According to r2SCAN+D3(BJ), a neutral Si vacancy (VSi) (site 8 of 11) in Ge4Si11C (Pm) (32-atom cell, from the pure elements) (remark: doubtful: it includes the strain energy of another functional's geometry) has an energy of formation of 2.96 eV.

At the DFT-HSE06 level, Ti substituting for V in K3VO8 (I-42m) (1 in 4) shows a calculated E_LUMO − E_HOMO of 0.588 eV, a total spin moment m_s of the cell of 1 μB and a maximum atom-resolved spin moment of 0.129 μB.

According to MGGAC, a 2D sheet of SbAsO3 has an IP of 6.66 eV.

According to rVV10, a 2D sheet of ScSbSeTe2 (C2/m) (2 layers) has an IP of 5.35 eV.

According to HISS, Rb6Ag3Cr3Se2Cl16 (P1) (middle pair) has a maximum atom-resolved spin moment of 2.999 μB.

According to DFT-r2SCAN, BiCuAuIn (P3m1) has a near-Fermi-level density of states (DOS, window half-width ≈ 0.4 eV) of 0.353 states/eV per atom.

According to DFT-PBEsol, a substitutional Cr impurity at the Mn site (CrMn) in manganese monoboride (MnB) (Cmcm) (1 in 12) has a substitutional energy of 0.17 eV.

According to PBEsol+DMFT, N substituting for O (4-fold site) in NaMnGe2O6 (C2/c) (8.33% N) has a largest lasting magnetic moment of any d shell in the paramagnetic regime of 3.939 μB and a maximum short-time (τ = 0) d-shell moment of 4.031 μB.